{"compound": "quartz (silica)", "space_group": "P3221, no. 154", "system": "boron-tin pair (B_{Si}–Sn_{Si}), spin-1/2 center with charge 0 and roughly C1 symmetry", "method": "PBEsol on HSE06 geometries", "total boron spin population [electrons]": -0.01, "total oxygen spin population [electrons]": 1.01, "total silicon spin population [electrons]": 0.00, "total tin spin population [electrons]": 0.00}
{"compound": "h-boron nitride", "system": "vacancy-hydrogen pair (V_{B}–H_{i}), at the measured lattice, charge 0, spin 1, about C2v symmetry", "method": "DD-PBE0 on HSE06 geometries", "total boron spin population [electrons]": 0.04, "total hydrogen spin population [electrons]": 0.09, "total nitrogen spin population [electrons]": 1.87}
{"compound": "3C-silicon carbide", "space_group": "F-43m, no. 216", "system": "substitutional boron impurity at the carbon site, 3C, charge state 0, S = 1/2, approximately C1 symmetry", "method": "DD-PBE0 on HSE06 geometries", "total boron spin population [electrons]": 0.31, "total carbon spin population [electrons]": 0.48, "total silicon spin population [electrons]": 0.21}
{"compound": "zinc blende Si0.5Ge0.5", "space_group": "F-43m, no. 216", "system": "boron-vacancy pair (B_{Si}–V_{Si}), ordered alloy, charge state 0, S = 1/2, approximately Cs symmetry", "method": "HSE06 hybrid DFT", "total boron spin population [electrons]": 0.01, "total germanium spin population [electrons]": 0.71, "total silicon spin population [electrons]": 0.28}
{"compound": "diamond cubic Si", "space_group": "Fd-3m", "system": "B on Si's site next to Pt on Si's site, charge 0, spin 1/2, about C3v symmetry", "method": "DD-PBE0 on HSE06 geometries", "total boron spin population [electrons]": 0.23, "total platinum spin population [electrons]": 0.13, "total silicon spin population [electrons]": 0.64}
{"compound": "beta-silicon nitride", "system": "boron-carbon pair (B_{Si}–C_{N}), charge state -1, total spin 1/2, N site with CN = 3 (avg. N–Si 1.73 Å), point group ≈ Cs", "method": "PBEsol on HSE06 geometries", "total boron spin population [electrons]": 0.00, "total carbon spin population [electrons]": 0.68, "total nitrogen spin population [electrons]": 0.25, "total silicon spin population [electrons]": 0.07}